Calculated properties

monoclinic Ga2O3, hydrogen in an interstitial position paired with a substitutional nitrogen impurity at the oxygen site (H_i–N_O), O site, CN = 3 (Ga), d_avg = 1.87 Å, M = 1 μB (q = +1), 0 μB (q = 0), metastable at q = 0
functional: r²SCAN + one-dimensional multiphonon theory with HSE06 coupling
remark: one charge is never the lowest (negative U); the host also self-traps holes; such values missed their lab check badly, and real capture can be far faster
hole capture cross-section σp at room temperature via direct multiphonon emission, defect charge q = 0 before capture: 3.7e-17 cm²

wurtzite GaN [P63mc], As on N's site next to B on Ga's site, net spin 0 μB at charge +2 and 1 μB at charge +1
functional: HISS + one-dimensional multiphonon theory with HSE06 coupling
remark: one vibration describes it poorly; such values missed their lab check badly, and real capture can be far faster
hole capture cross-section σp at room temperature via direct multiphonon emission, defect charge q = +1 before capture: 8.1e-16 cm²

m-HfO2, substitutional lanthanum impurity at the hafnium site paired with a substitutional carbon impurity at the oxygen site (La_Hf–C_O), O site, CN = 3 (Hf), d_avg = 2.08 Å, M = 2 μB (q = +1), 1 μB (q = 0), metastable at q = 0
functional: HSE06 + one-dimensional multiphonon theory
remark: it has rearranged away from the named sites; one charge is never the lowest (negative U); other routes probably dominate; such values missed their lab check badly, and real capture can be far faster
electron capture cross section by direct multiphonon emission at room temperature for the defect in charge state +1: 7.1e-24 cm²
electron capture cross section by direct multiphonon emission at 150 K for the defect in charge state +1: 1.5e-24 cm²
electron capture cross section by direct multiphonon emission at 450 K for the defect in charge state +1: 4.7e-23 cm²
nonradiative electron capture coefficient at room temperature, direct multiphonon emission, for a center initially in charge state +1: 6.7e-17 cm³/s
activation energy of the electron capture cross-section near 300 K, charge state +1: 0.10 eV

monoclinic ZrO2, zirconium interstitial (Zr_i), spin magnetic moments of 0 and 1 μB in charge states +4 and +3, respectively
functional: HSE06 + one-dimensional multiphonon theory
remark: an unsure charge correction; from an extrapolated curve; other routes probably dominate; such values missed their lab check badly, and real capture can be far faster
electron capture cross section by direct multiphonon emission at room temperature for the defect in charge state +4: 2.8e-20 cm²
electron capture cross section by direct multiphonon emission at 150 K for the defect in charge state +4: 1.4e-20 cm²
electron capture cross section by direct multiphonon emission at 450 K for the defect in charge state +4: 1e-19 cm²
nonradiative electron capture coefficient at room temperature, direct multiphonon emission, for a center initially in charge state +4: 1.9e-13 cm³/s
activation energy of the electron capture cross-section near 300 K, charge state +4: 0.06 eV

wurtzite ZnO [P63mc, No. 186], vacant oxygen site paired with a substitutional indium impurity at the zinc site (Va_O–In_Zn), spin magnetic moments of 1 and 0 μB in charge states +2 and +1, respectively
functional: HSE06 + one-dimensional multiphonon theory
remark: one charge is never the lowest (negative U); the pair isn't bound at some charges; other routes probably dominate; such values missed their lab check badly, and real capture can be far faster
electron capture cross section by direct multiphonon emission at room temperature for the defect in charge state +2: 2.7e-16 cm²
electron capture cross section by direct multiphonon emission at 150 K for the defect in charge state +2: 3e-17 cm²
electron capture cross section by direct multiphonon emission at 450 K for the defect in charge state +2: 1.4e-15 cm²
nonradiative electron capture coefficient at room temperature, direct multiphonon emission, for a center initially in charge state +2: 6.3e-09 cm³/s
activation energy of the electron capture cross-section near 300 K, charge state +2: 0.10 eV

InGaZnO4 [P2/m], Al on Zn's site next to a vacancy of In, with its cations ordered, on the In site with 6 O neighbours at a mean 2.19 Å, net spin 1 μB at charge -1 and 0 μB at charge -2
functional: HISS + one-dimensional multiphonon theory with HSE06 coupling
remark: such values missed their lab check badly, and real capture can be far faster
electron capture cross section by direct multiphonon emission at room temperature for the defect in charge state -1: 1.2e-18 cm²

alpha-Al2O3, molybdenum in an interstitial position (Mo_i), spin magnetic moments of 2 and 1 μB in charge states +2 and +1, respectively
functional: DD-r²SCAN + one-dimensional multiphonon theory with HSE06 coupling
remark: from an extrapolated curve; other routes probably dominate; such values missed their lab check badly, and real capture can be far faster
electron capture cross section by direct multiphonon emission at room temperature for the defect in charge state +2: 1.3e-23 cm²

cubic In2O3, substitutional silver impurity at the indium site (Ag_In), In site, CN = 6 (O), d_avg = 2.19 Å, M = 1 μB (q = +1), 0 μB (q = 0), metastable at q = +1
functional: HISS + one-dimensional multiphonon theory with HSE06 coupling
remark: the host also self-traps holes; from an extrapolated curve; such values missed their lab check badly, and real capture can be far faster
hole capture cross-section σp at room temperature via direct multiphonon emission, defect charge q = 0 before capture: 2.1e-15 cm²